Computed values

DFT-PBEsol gives Bi1 Cu3 P1 (Pmm2, No. 25) a formation energy per atom of 0.13 eV atom⁻¹.
DFT-PBE gives Al2 La1 O6 Y1 (I-42m, No. 121) (remark: doubtful: it includes the strain energy of another functional's geometry) a formation energy per atom of -3.29 eV atom⁻¹.
PBE+U gives Ba4 Mn3 O12 Zr1 (R-3m, No. 166) a formation energy per atom of -2.83 eV atom⁻¹.
DFT-r2SCAN predicts that LiLaW2O8 (I-4) (remark: doubtful: it includes the strain energy of another functional's geometry) has a formation energy per atom of -2.71 eV atom⁻¹.
PET-OMAD-S (machine-learned potential) predicts that Ge2SbScTe5 (P3m1) (remark: doubtful: it includes the strain energy of another functional's geometry) has a formation energy per atom of -0.40 eV atom⁻¹.
DFT (LDA) gives Si4 Ta3 V1 (Pmm2, No. 25) a formation energy per atom of -0.33 eV atom⁻¹.
DFT-r2SCAN predicts that Ge1 O8 Zr3 (C222, No. 21) has a formation energy per atom of -3.16 eV atom⁻¹.
DFT-PBE gives HfZrTi2O8 (Cmm2) a formation energy per atom of -3.19 eV atom⁻¹.
DFT-r2SCAN predicts that Al8N5P3 (P3m1) has a formation energy per atom of -1.01 eV atom⁻¹.
DFT (LDA) predicts that Co2OSeI2 (Pmm2) (remark: doubtful: it includes the strain energy of another functional's geometry) has a formation energy per atom of -0.50 eV atom⁻¹.
Measurements on WSi2 (I4/mmm) find a formation enthalpy of -91.8 kJ/mol. DFT-PBEsol predicts that tetragonal WSi2 has a formation energy per atom of -0.45 eV atom⁻¹.
PW91 gives an atomically thin sheet of Bi3 Sb1 Te6 (remark: doubtful: it includes the strain energy of another functional's geometry) a formation energy per atom of -0.17 eV atom⁻¹.
DFT (LDA) predicts that As4 S1 Sb2 Te8 (C2/m, No. 12) (remark: doubtful: it includes the strain energy of another functional's geometry) has a formation energy per atom of -0.05 eV atom⁻¹.
DFT-PBE predicts that Au2 Br3 Cs1 (Cmcm, No. 63) has a formation energy per atom of -0.67 eV atom⁻¹.
DFT-r2SCAN predicts that Ca1 La2 Zr1 (P-3m1, No. 164) (remark: doubtful: it includes the strain energy of another functional's geometry) has a formation energy per atom of 0.17 eV atom⁻¹.
rev-vdW-DF2 predicts that AlB2N3 (Fmm2) has a formation energy per atom of -1.01 eV atom⁻¹.